Simulation summary

BeHg2STe2 (P63mc) by PET-OMat-S+D3(BJ) (machine-learned potential) => E_form -0.20 eV per atom
Pb2CaS3 (P-3m1) by WC => theoretical Eg^dir 1.028 eV
BaTl2Se4 (Cccm) by DFT-PBEsol => transverse sound velocity vt of the polycrystalline aggregate 1.405 km/s, θD^el 148.2 K
ZrCu2Ga (Fm-3m), -1.5% [111] uniaxial strain by r2SCAN+rVV10+SOC => density of states N(E) averaged over approximately EF ± 0.2 eV 0.277 states/eV per atom, avg. Fermi velocity vF 7.934 10⁵ m/s, strain energy 1.839 meV/atom, σ_uniaxial (tensile > 0) -2.857 GPa